Calculated properties

At the r2SCAN with semicore states level, an O atom (bonded to 1 In and 2 Ga at 1.83 to 2.22 Å) in low-density amorphous InGaZnO4 (5.53 g/cm³) (non-defective cell, melt-quench realization 1) (remark: such values missed their lab check; a learned potential made the glass) shows a quadrupole coupling C_Q of ¹⁷O of 4.15 MHz.
According to HSE06 on r2SCAN geometries, the intrinsic stacking fault on (111) in InSb in F-43m (under 2% compressive biaxial strain in the plane) has a step in an electron's potential energy across the fault (going towards the cation face) of -0.006 eV.